{"formula": "chalcopyrite CuAlS2", "sg": "I-42d", "case": "Hf substituting for Al, 1 in 10", "xc": "DFT-HSE06", "unit-cell parameter a [Å]": 5.339, "lattice parameter c [Å]": 10.63, "mean distance between the dopant and its 4 nearest neighbours [Å]": 2.448, "ΔV/V (per-atom volumes) [%]": 1.437}
{"formula": "AuCo3N", "sg": "No. 221", "case": "Au-site Mn, 1/8 substitution", "xc": "DFT-PBEsol", "unit-cell parameter a [Å]": 3.767, "mean distance between the dopant and its 12 nearest neighbours [Å]": 2.600, "ΔV/V (per-atom volumes) [%]": -0.803}
{"formula": "NbP2Si2Ta", "sg": "No. 99", "case": "P-site S (next to 4 Nb, 4 P and 1 Ta), 1/16 substitution", "xc": "DFT-r2SCAN", "unit-cell parameter a [Å]": 3.431, "lattice parameter c [Å]": 7.728, "mean distance between the dopant and its 9 nearest neighbours [Å]": 2.792, "ΔV/V (per-atom volumes) [%]": 0.199}
{"formula": "Hg3PbTe4", "sg": "No. 215", "case": "Pb-site Sb, 1/4 substitution", "xc": "DFT-r2SCAN", "unit-cell parameter a [Å]": 6.758, "mean distance between the dopant and its 4 nearest neighbours [Å]": 3.002, "ΔV/V (per-atom volumes) [%]": -0.181}
{"formula": "B2V3", "sg": "No. 127", "case": "vanadium-site Cd (12-fold site), 1/18 substitution", "xc": "DFT-r2SCAN", "unit-cell parameter a [Å]": 5.736, "lattice parameter c [Å]": 3.027, "mean distance between the dopant and its 12 nearest neighbours [Å]": 2.572, "ΔV/V (per-atom volumes) [%]": 1.979}
{"formula": "B12Tb", "sg": "No. 225", "xc": "DFT-PBEsol", "unit-cell parameter a [Å]": 7.441, "theoretical density [g/cc]": 4.654, "mean nearest-neighbour (NN) spacing [Å]": 1.787, "separation of the closest pair of atoms [Å]": 1.705, "lab value": "a = 7.504 Å (cubic), density = 4.536 g/cm³ (X-ray density)"}
{"formula": "Ag5Te2Se", "sg": "C2/c", "xc": "DFT-r2SCAN", "unit-cell parameter a [Å]": 4.639, "lattice parameter b [Å]": 13.68, "lattice parameter c [Å]": 13.21, "theoretical density [g/cc]": 6.921, "mean nearest-neighbour (NN) spacing [Å]": 2.659, "lattice parameter β (conventional cell) [deg]": 90.84}
{"formula": "In6Ga", "sg": "C2/m", "xc": "DFT-PBEsol", "unit-cell parameter a [Å]": 9.978, "lattice parameter b [Å]": 4.896, "lattice parameter c [Å]": 7.076}